Computed values

Task: estimate the PET-OMat-S (machine-learned potential) result for AgSbTe in C2/m, monoclinic.
Answer: Voigt–Reuss–Hill shear modulus 12.96 GPa, Young's modulus (Voigt–Reuss–Hill average) 33.74 GPa, Poisson's ratio (Hill) 0.302, longitudinal sound speed in the polycrystalline material 2.611 km/s, S-wave velocity of the polycrystalline material 1.391 km/s and Debye temperature from elastic constants 149.7 K

Q: What does hybrid DFT (HSE06) give for a neutral O vacancy in CsGeO6I in P312 (27-atom cell)?
A: The calculated largest gap near EF is 3.751 eV and the calculated HOMO-LUMO gap is 3.751 eV.

Task: estimate the MS2 result for Al₅As₃Sb₂(010) in Cm, monoclinic (thickness t = 8.3 Å).
Answer: electron affinity 4.17 eV

Q: What does hybrid DFT (HSE06) give for Li substituting for Cu in Sr2Cu2Zn in C2/m (1 in 14)?
A: The substitution energy E_sub is 0.19 eV.

Task: estimate the DFT (r2SCAN) result for Ag substituting for Ge in β-MoGe2 in I4/mmm (1 in 18).
Answer: substitution energy E_sub 1.96 eV

Q: What does DFT-PBEsol give for the point defect Ga_Co⁰ in Co₂Ga₂Sn in P-3m1, trigonal (30-atom supercell)?
A: The average displacement of first-nearest-neighbor atoms away from the defect site is 0.064 Å and the maximum atomic displacement in the host lattice is 0.226 Å.

Q: What does DFT-PBEsol give for V₁₁Cr(010) in Cmmm, orthorhombic (thickness t = 6.3 Å)?
A: The workfunction is 4.92 eV.

Task: estimate the SevenNet-l3i5 (machine-learned potential) result for the point defect Cs_Ba in BaCuSi in P2₁3, cubic (sublattice concentration 1/8).
Answer: substitution energy E_sub 1.65 eV

Task: estimate the r2SCAN+rVV10 result for PTO(010) in C2/m, monoclinic (thickness t = 5.7 Å).
Answer: calculated Eg (direct) 2.584 eV

Task: estimate the rVV10 result for WMo₂VSe₈ in P3m1, trigonal.
Answer: density of states within about 0.4 eV of the Fermi energy 0.171 states/eV per atom, spin polarization around the Fermi energy -24.88 % and maximum local spin moment 0.925 μB

Q: What does DFT-PBEsol give for a neutral H interstitial in CrCo3 in P63/mmc (24-atom cell) (remark: doubtful)?
A: The maximum atomic displacement in the host lattice is 0.080 Å.

Q: What does r2SCAN+rVV10 give for TaNb₂Mo₂W₆ in Cm, monoclinic (remark: doubtful: it includes the strain energy of another functional's geometry)?
A: The E_f is -0.08 eV per atom.

Q: What does v2-sregTM give for a 2D form of PdN₂O₆ in P2₁/c, monoclinic (2-layer stack)?
A: The VBM depth below vacuum is 7.05 eV.

Q: What does DFT (r2SCAN) give for the (100) surface of Sr2CuO2ClBr in I4mm (9.8 Å film)?
A: The average distance from each atom to its closest neighbor is 2.385 Å, the slab thickness between the outermost nuclei is 8.514 Å and the shortest nearest-neighbor distance is 1.908 Å.

Task: estimate the DFT (r2SCAN) result for the (001) surface of NbRhPt3 in Cmcm (3.9 Å film).
Answer: workfunction 5.14 eV

Q: What does hybrid DFT (HSE06) give for ZnBF₅ in C2/c, monoclinic?
A: The calculated largest gap near EF is 7.848 eV and the calculated HOMO-LUMO gap is 7.848 eV.